Computed values

When a single Mo adatom on one layer of pseudomorphic Ru on W(110) is calculated with GGA-PBEsol (remark: the same calculation in r2SCAN+rVV10 missed its lab check on metal adatoms; the clean slab's structure differs between functionals; the added element's arrangement is assumed), the adatom adsorption energy, E_ads = E(slab+atom) − E(slab) − E(atom) is -6.126 eV.

We ran RPBE at r2SCAN's lattice on a sodium substitutional on calcium adjacent to an oxygen substitutional on fluorine in cubic calcium difluoride (charge +2, Cs symmetry, local vibrational mode: the 2nd highest of 2) (remark: the structure may be metastable in r2SCAN; the structure changed as it relaxed) and found that its vibrational wavenumber in the harmonic approximation using a cell with 72 sites and a single k point is 554 cm^-1.